First-principles data

Compound	Space group	Theory	Remark	Result
PbNiO3	Pnma	DFT-HSE06	the magnetic order is undecided	maximum on-site magnetic moment 1.68 Bohr magnetons; magnetisation μ0M 0.00 T
AcO	#160	r2SCAN+rVV10	-	maximum on-site magnetic moment 0.15 Bohr magnetons; magnetisation μ0M 0.00 T; absolute DOS spin polarization at EF 11 %
K2V(PO4)2	#147	r2SCAN+U	the magnetic order is undecided	maximum on-site magnetic moment 0.83 Bohr magnetons; magnetisation μ0M 0.06 T; energy by which FM order is favored over the best competing order 0.0 meV per magnetic atom
Cs16Li16Co7BO32	#1	r2SCAN+U	the magnetic order is undecided	maximum on-site magnetic moment 2.96 Bohr magnetons; magnetisation μ0M 0.04 T; energy by which FM order is favored over the best competing order -5 meV per magnetic atom
Sr4HfIr2TaO12	#2	DFT-r2SCAN	-	maximum on-site magnetic moment 0.33 Bohr magnetons; magnetisation μ0M 0.05 T; absolute DOS spin polarization at EF 91 %; energy by which FM order is favored over the best competing order 11 meV per magnetic atom
Pb15RhS32	C2	DFT-HSE06	the magnetic order is undecided	maximum on-site magnetic moment 0.57 Bohr magnetons; magnetisation μ0M 0.01 T
Mg30ZnFeO32	#123	r2SCAN+U	the magnetic order is undecided	maximum on-site magnetic moment 3.46 Bohr magnetons; magnetisation μ0M 0.08 T; energy by which FM order is favored over the best competing order 0.0 meV per magnetic atom
La3GeC	Pnma	DFT-r2SCAN	the magnetic order is undecided	maximum on-site magnetic moment 0.05 Bohr magnetons; magnetisation μ0M 0.05 T; absolute DOS spin polarization at EF 16 %
AlTiO3	#9	r2SCAN+U	-	maximum on-site magnetic moment 0.70 Bohr magnetons; magnetisation μ0M 0.24 T; energy by which FM order is favored over the best competing order 2 meV per magnetic atom
CaY8Mn7O24	#2	r2SCANh	-	maximum on-site magnetic moment 3.30 Bohr magnetons; magnetisation μ0M 0.69 T; energy by which FM order is favored over the best competing order 2 meV per magnetic atom
Hf2Fe3Si	#194	DFT-PBEsol	-	maximum on-site magnetic moment 1.49 Bohr magnetons; magnetisation μ0M 0.55 T; absolute DOS spin polarization at EF 1 %; energy by which FM order is favored over the best competing order 4 meV per magnetic atom
Ag8Ga7MoTe4S12	#1	DFT-r2SCAN	-	maximum on-site magnetic moment 0.56 Bohr magnetons; magnetisation μ0M 0.00 T; energy by which FM order is favored over the best competing order -6 meV per magnetic atom
Tl4Sr8Nb11ReO40	#75	DFT-r2SCAN	-	maximum on-site magnetic moment 0.15 Bohr magnetons; magnetisation μ0M 0.00 T; absolute DOS spin polarization at EF 46 %; energy by which FM order is favored over the best competing order 23 meV per magnetic atom
CuZr2O5	P21/c	r2SCAN+U+rVV10	-	maximum on-site magnetic moment 0.62 Bohr magnetons; energy by which FM order is favored over the best competing order -90 meV per magnetic atom
CsTa5Te10	#38	r2SCAN+rVV10	the magnetic order is undecided	maximum on-site magnetic moment 0.48 Bohr magnetons; magnetisation μ0M 0.00 T; absolute DOS spin polarization at EF 0.00 %; energy by which FM order is favored over the best competing order -3 meV per magnetic atom
K4Bi2H	P42/mbc	DFT-r2SCAN	the magnetic order is undecided	maximum on-site magnetic moment 0.16 Bohr magnetons; magnetisation μ0M 0.04 T; absolute DOS spin polarization at EF 63 %; energy by which FM order is favored over the best competing order 1 meV per magnetic atom